First-principles data

Crystal & Space group & System & Method & Remark & Result \\
\hline
Ta2NbW3 & Cmmm & neutral Ta-on-Nb antisite, 36-atom cell & r2SCAN+SOC & - & density of states within about 0.4 eV of the Fermi level 0.732 states/eV per atom \\
BeZn$_4$Se$_3$Te$_2$ & Imm2 & zinc-site lithium (site 2 of 4), on 1 of 12 sublattice sites & hybrid DFT (HSE06) & doubtful & net spin moment of the cell 0.000 μB; largest spin moment on one atom 0.000 μB \\